First-principles data

Formula & System & Functional & Remark & Built-in bias from the top-minus-bottom electron barrier difference at zero electric displacement [V] \\
\hline
shorted metal-ferroelectric-metal structure of Pca2_1 ZrO2(111) with Ru(0001) as top and bottom electrodes & 6 cation planes thick, hcp Ru strained to fit the film, abrupt single-domain model, polarization counted from cubic fluorite, with 1/2 O added for each outermost cation at its top interface & TASK on r2SCAN+rVV10 geometries & not checked against measurements; such voltages were far off in lab checks, mostly with the wrong sign & 0.40 \\
polar o-phase (Pca21) Hf0.5Zr0.5O2 (111) layer between two grounded Pt (111) contacts & 6 cation planes thick, ordered alloy, fcc Pt strained to fit the film, abrupt single-domain model, polarization counted from cubic fluorite, with 1/2 H added for each outermost cation at its top interface & PBEsol on r2SCAN+rVV10 geometries & not checked against measurements; an electrode reconstructed; such voltages were far off in lab checks, mostly with the wrong sign & -0.22 \\